Zr3Ru4In (space group R-3m), (11-26) surface | r2SCAN | workfunction: 3.71 eV
ScB3O6 (space group Ibam) | HSE06 | cell volume per atom: 8.9 Å3/atom
tetragonal SrCu₉Si₄ (space group I4/mcm), (100) face | r2SCAN | surface energy σ: 1.52 J/m²
orthorhombic Ba₃ZnNb₂O₉ (space group Cmmm) | r2SCAN | high-frequency dielectric constant ε_∞ (r2SCAN): 4.86
monoclinic GeSiSe₃ (space group P2₁/c) | optB86b-vdW | mass density: 4.42 g/cm³ | energy above the lowest-energy combination of other phases: 25 meV/atom
trigonal Ba₂H₃I (space group P-3m1) | r2SCAN | cell volume per atom: 23.8 Å3/atom
tetragonal Ti₂Ni₂In (space group P4₂/mnm), (101) face | RPBE | RPBE ΔE_ads(*H): -0.53 eV | RPBE adsorption energy of OH: -1.249 eV | energy of adsorption of H minus that of OH using the Hammer–Hansen–Nørskov revised PBE (RPBE) functional: 0.72 eV
monoclinic PdSO₄ (space group C2/c) | r2SCAN | high-frequency dielectric constant ε_∞ (r2SCAN): 3.86
tetragonal Mg₄In₂N (space group I4₁/amd), neutral N vacancy (VN) | r2SCAN | net moment change per monovacancy (ΔM_vac): 0.00 μ_B
3C-AlN | G0W0 from r²SCAN | calculated QP gap at the G0W0 level: 5.35 eV [experiment: band gap = 5.34 eV (zincblende)]
La3Ir3O11 (space group Pn-3) | r2SCAN | mass density: 9.06 g/cm³ | energy above the lowest-energy combination of other phases: -14 meV/atom | cohesive energy: 5.99 eV per atom | DOS(E_F): 0.24 per eV per atom
monoclinic Mg₁₇GaAl₁₁ (space group Cm) | r2SCAN | mass density: 2.27 g/cm³ | energy above the lowest-energy combination of other phases: 5 meV/atom | cohesive energy: 2.49 eV per atom | DOS(E_F): 0.32 per eV per atom